Computed values

[DFT-PBEsol] KCuH₂ [I4̄2d, #122], neutral H vacancy defect, 32 atoms per supercell, pure elements as reference: formation enthalpy = 1.5 eV
[DFT (r2SCAN)] Co₆AgCu [C2/m, #12], neutral Ag vacancy defect, 32 atoms per supercell, pure elements as reference (remark: doubtful: it includes the strain energy of another functional's geometry): formation enthalpy = 0.1 eV
[DFT (r2SCAN)] Sc₄NiCu₃(110) surface [P4/mmm, #123], film thickness 9.0 Å: density of states within about 0.2 eV of the Fermi energy = 0.836 states/eV per atom
[r2SCAN+rVV10] CrFeNi₆ [P4/mmm, #123], neutral Fe-on-Cr antisite, 32 atoms per supercell, pure elements as reference: formation enthalpy = -0.8 eV